DFT results

r2SCAN+rVV10 run on bare (010) β-Ga₂O₃, surface O atom (bonded to 2 Ga, and to Si of the adsorbate; 0.2 Å above the adsorbate-free surface's top heavy atom) beside reacted SiMe3Cl (split into C3H9Si (on O) and Cl (on Ga)), adsorbed at a surface density of 0.73 × 10¹⁴ per cm² (remark: the surface is metastable, as it has a lower form; other products may be lower) finished: length of the shortest oxygen–gallium bond = 1.87 Å, d_max(O–Ga) = 2.14 Å, oxygen–silicon bond distance to the adsorbate = 1.70 Å